Calculated properties

Q: What does LAK ΔSCF on r2SCAN geometries give for an O atom (bonded to 3 Ti at 2.03 to 2.64 Å and 2 Hf at 2.14 to 2.27 Å; 2.3 Å from the defect's centre; 1.5 Å into the orthorhombic Hf0.5Zr0.5O2 from the electrode's outer plane that the polarization points towards) at F on O's site (2.0 Å into the orthorhombic Hf0.5Zr0.5O2 from the electrode's outer plane that the polarization points towards) in a stack of o-Hf0.5Zr0.5O2 layer with TiN(111) contacts on both sides and a surplus of 5.6 O atoms per nm² (remark: atoms' shifts narrowly missed their lab check; one small model of the interface; the oxide has a head-to-head domain wall; the shift's zero is unsure by a few tenths of an eV)?
A: The core-level O 1s binding-energy shift (relative to the mean line 3 to 5.5 Å from the metal in the orthorhombic Hf0.5Zr0.5O2 without the defect) is -0.46 eV.

Task: estimate the optB88-vdW//rev-vdW-DF2 result for the reaction cyclo[C(CH2CH3)(SiI3)CHCHCHCH]* → cyclo[C(CH2CH3)(SiI2)CHCHCHCH]* + I* on Ni-terminated δ-Ni2Si(100) (axes b < a < c) (remark: not checked against measurements).
Answer: reaction energy relative to isolated adsorbed species, without coadsorbate interactions -2.49 eV

Q: What does rev-vdW-DF2//r2SCAN+rVV10 give for the reaction [C6H17N2Si]* + Mo(cht)(CO)3 → [C6H17N2Si]Mo(cht)(CO)2* + CO (Mo(cht)(CO)3 = tricarbonyl(cycloheptatriene)molybdenum) at a full inhibitor layer of bis(dimethylamino)dimethylsilane (bound by SiMe2(NMe2)2 → SiC6H17N2* + ½ H2; 2.0 per nm²) on bare Mo(110) (1.54 nm² cell) (remark: not checked against measurements)?
A: The reaction energy with the products still adsorbed, referenced to the separated reactants is 0.89 eV and the energy of the separated products relative to the separated reactants is 1.02 eV.

Task: estimate the rev-vdW-DF2 result for a cyclopentadiene molecule adsorbed on the (10-15) face of ruthenium (remark: this method missed its lab check on binding energies).
Answer: harmonic Gibbs free energy of adsorption at 10 Pa and 200 °C -1.50 eV, harmonic Gibbs free energy of adsorption at 10 Pa and 300 °C -1.23 eV and harmonic Gibbs free energy of adsorption at 10 Pa and 400 °C -0.96 eV

Task: estimate the r2SCAN+rVV10 result for AlCl3 adsorbed on amorphous Si3N4 with 4.3 NH2 and 4.3 NH per 100 Å² of surface (1.16 nm² cell) (remark: not checked against measurements; one patch of a glass that a learned potential made; the slab has a lower form).
Answer: molecular adsorption energy (negative if bound) -2.53 eV

Task: estimate the DD-PBE0 result for a single N-for-O substitution in an amorphous oxide with cation composition In:Ga:Zn = 1:1:4 (remark: a learned potential made the glass; not checked against measurements, and a related check on crystals missed; a single hole may be bound too weakly).
Answer: σ[ε(+1/0)], site-to-site 0.39 eV, σ[ε(0/-1)], site-to-site 0.33 eV, standard deviation over sites of the (+1/0) transition level above the valence band maximum 0.37 eV and standard deviation over sites of the (0/-1) transition level above the valence band maximum 0.34 eV

Task: estimate the HSE06 on r2SCAN geometries result for an O atom (bonded to 2 In and 1 Ga at 1.82 to 2.08 Å) in amorphous In-Ga-Zn oxide (In:Ga:Zn = 2:1:1) (defect-free, quenched sample 4) (remark: such values missed their lab check; a learned potential made the glass).
Answer: electric quadrupole coupling constant C_Q of the O-17 nucleus 3.85 MHz

Q: What does a mean-field microkinetic model on rev-vdW-DF2 (worse than guessing on published processes) give for thermal ALD of Rh on Rh(211) from Rh(acac)(CO)2, then O2 (doses: 10 Pa for 2 s then 100 Pa for 10 s, with 5 s purges, acac: acetylacetonate) (remark: this model missed its lab check; every site acts as a step edge in the model; the precursor already loosens a ligand as it lands; the model has no sink for the precursor's carbon, so any that stays limits growth; no sign that the precursor is stable; saturation is unsure, as dense layers rebuild the surface; the precursor may go on decomposing, so the real window may end far lower; the film may be impure)?
A: The top of the ALD temperature window over a 50 to 400 °C sweep is 400 °C.

Q: What does HSE06 hybrid DFT give for P on O's site in monoclinic HfO2 (P21/c) (on the O site with 4 Hf neighbours at a mean 2.20 Å, net spin 0 μB at charge +5 and 1 μB at charge +4, in a metastable form at charge +5) (remark: it has rearranged away from the named sites; one charge is never the lowest (negative U); an unsure charge correction)?
A: The (4+/5+) level relative to the valence band maximum is 2.19 eV and the (4+/5+) level's depth below the conduction band minimum is 3.53 eV.

Task: estimate the transition-state theory on RPBE with r2SCAN+rVV10's prefactor result for one Mo adatom on the W(110) surface biaxially compressed by 3% (remark: not checked against measurements).
Answer: single-path hopping rate in the most favorable direction at 25 °C 0.39 s⁻¹, single-path hopping rate in the most favorable direction at 100 °C 140 s⁻¹, single-path hopping rate in the most favorable direction at 250 °C 120000 s⁻¹ and single-path hopping rate in the most favorable direction at 400 °C 4.8e+06 s⁻¹

Task: estimate the ωB97M-V/SMD//B3LYP-D4 result for the aqueous cleavage of the Si-O bond of Si(OSi(OH)3)F2-OSi(OH)3 (a cluster model of SiO2) by HF (3 further explicit waters, etchant at 1 mol/L, associative path) (remark: this method missed its lab check).
Answer: ΔG‡ component at 25 °C from the electronic energy in vacuum 2.6 kJ mol⁻¹, continuum solvation component of the Gibbs free energy barrier at 25 °C -34.4 kJ mol⁻¹, zero-point component ΔE_ZPE of the Gibbs activation energy at 25 °C 8.7 kJ mol⁻¹, thermal contribution to the activation enthalpy (excluding zero-point energy) at 25 °C -4.3 kJ mol⁻¹ and ΔG‡ − ΔH‡ at 25 °C (entropic term, −TΔS‡) 63.5 kJ mol⁻¹

Q: What does r2SCAN-D4//ωB97X-D3(BJ) give for the gas-phase dissociative ionization e⁻ + SrMe → Sr + CH3⁺ + 2 e⁻ (remark: not checked against measurements)?
A: The thermochemical threshold at 0 K is 11.75 eV.

Q: What does r2SCAN+rVV10 give for rutile-phase TiO2 containing 2 Al in place of Ti and 1 vacant O site per 8 formula units (lowest arrangement found, (110) film at +2% biaxial strain, space group Cm) (remark: not checked against measurements)?
A: The fraction of O character at the top of the valence band is 0.98, the Ti contribution to the conduction band minimum is 0.91 and the O contribution to the conduction band minimum is 0.08.

Q: What does B2GP-PLYP-D3(BJ)//ωB97X-D3(BJ) give for gaseous CoCp2 (name: bis(cyclopentadienyl)cobalt) (remark: not checked against measurements; a ground state's spin is unsure)?
A: The vertical EA is 0.51 eV and the EA_ad is 0.86 eV.

Q: What does r2SCAN meta-GGA give for NiPdGe (P4/nmm) (r2SCAN structure)?
A: The Sharvin conductance per unit area through the (001) plane is 0.249 ×10¹⁵ S/m², the Sharvin conductance per unit area through the (100) plane is 0.294 ×10¹⁵ S/m², the Sharvin conductance per unit area through the (110) plane is 0.288 ×10¹⁵ S/m², the Sharvin conductance per unit area through the (101) plane is 0.286 ×10¹⁵ S/m² and the Sharvin conductance per unit area through the (111) plane is 0.277 ×10¹⁵ S/m².

Q: What does RPBE//rev-vdW-DF2 give for N loss from TiNI3* to give TiI3* and N* on N/Ti-terminated TiN(100)?
A: The forward activation barrier from the adsorbed reactant is 3.03 eV.